Simulation summary

formula; case; method; remark; BH [GPa]; GH [GPa]
t-phase Hf₀.₅Zr₀.₅O₂ (P42/nmc) with 12.5% Yb (cation-site basis) and 3.12% compensating O vacancies (O-site basis); stress-free, one quasi-random Hf14Zr14Yb4O62 cell; r2SCAN+rVV10; "not checked against measurements; the tetragonal cell is distorted, and is tetragonal only on average"; 203; 79
Ge-doped monoclinic Hf₀.₅Zr₀.₅O₂ (P21/c) with 3.12% of cation sites doped and uncompensated O vacancies on 1.56% of O sites; stress-free, one quasi-random Zr16Hf15GeO63 cell; r2SCAN+rVV10; not checked against measurements; 169; 92
P21/c HfO₂ with 6.25% of the cations replaced by Ni, charge-balanced by O vacancies at 3.12% site concentration; stress-free, one quasi-random Hf30Ni2O62 cell; r2SCAN+rVV10; not checked against measurements; 199; 96
vacancy-compensated Y-doped Pca2₁ HfO₂, Y on 12.5% of cation sites and vacancies on 3.12% of O sites; stress-free, one quasi-random Hf28Y4O62 cell; LDA; not checked against measurements; 223; 93